With HSE06, we obtain for the Va_O–Va_O center in beta-gallium oxide in C2/m, #12 (charge +1, spin 1/2, on the O site with 3 Ga at a mean 1.91 Å and the O site with 3 Ga at a mean 1.87 Å, about C1 symmetry, nucleus: Ga with 5 O at 1.90 to 2.03 Å, 3.42 Å from the atom with the most spin) (remark: this charge is never the stable one; the isotropic part lacks core polarization) a Fermi contact term for ⁶⁹Ga of 46.2 MHz and a b(⁶⁹Ga) (axial hf term, A∥ = a + 2b) of 4.83 MHz.
With PBEsol on HSE06 geometries, we obtain for the P_N–Be_i center in alpha-gallium nitride (charge +1, spin 1/2, about Cs symmetry, nucleus: Ga with 4 N at 1.93 to 1.97 Å, 3.88 Å from the atom with the most spin) (remark: this charge is never the stable one; the isotropic part lacks core polarization) a Fermi contact term for ⁶⁹Ga of 64.6 MHz and a b(⁶⁹Ga) (axial hf term, A∥ = a + 2b) of 1.06 MHz.
With PBEsol on HSE06 geometries, we obtain for the Zn_Ga–Va_As center in zinc-blende gallium arsenide (charge +1, spin 1/2, about Cs symmetry, nucleus: Ga with 4 As at 2.45 to 2.47 Å, 4.04 Å from the atom with the most spin) (remark: this charge is never the stable one; the isotropic part lacks core polarization) a Fermi contact term for ⁶⁹Ga of 53.4 MHz and a b(⁶⁹Ga) (axial hf term, A∥ = a + 2b) of 3.86 MHz.
With r2SCAN on HSE06 geometries, we obtain for the Si_Ga–Si_Ga center in zinc-blende gallium phosphide (charge +1, spin 1/2, about C2v symmetry, nucleus: Ga with 4 P at 2.35 to 2.37 Å, 7.66 Å from the atom with the most spin, mean of 2 alike) (remark: rough, as it's sensitive to the k-mesh; the isotropic part lacks core polarization; in a test radical the isotropic part was over 25% off the all-electron value) a Fermi contact term for ⁶⁹Ga of 89.5 MHz and a b(⁶⁹Ga) (axial hf term, A∥ = a + 2b) of 2.76 MHz.
With DD-PBE0 on HSE06 geometries, we obtain for the Ga_Zr–N_O center in monoclinic zirconia (charge +3, spin 1/2, on the O site with 3 Zr at a mean 2.09 Å, about C1 symmetry, nucleus: Ga with 4 O at 1.86 to 1.97 Å and 1 N at 1.94 Å, part of the defect, 1.94 Å from the atom with the most spin) (remark: the isotropic part lacks core polarization) a Fermi contact term for ⁶⁹Ga of 103 MHz and a b(⁶⁹Ga) (axial hf term, A∥ = a + 2b) of 11.5 MHz.
Calculations on the W_In–F_i center in IGZO in P2/m, #10 (Ga and Zn ordered in rows, charge +1, spin 1/2, on the In site with 6 O at a mean 2.19 Å, about Cs symmetry, nucleus: Ga with 5 O at 1.86 to 2.09 Å, 3.64 Å from the atom with the most spin) with DD-PBE0 on HSE06 geometries (remark: sensitive to the k-mesh; the isotropic part lacks core polarization) yield a Fermi contact term for ⁶⁹Ga of 10.9 MHz and a b(⁶⁹Ga) (axial hf term, A∥ = a + 2b) of 0.55 MHz.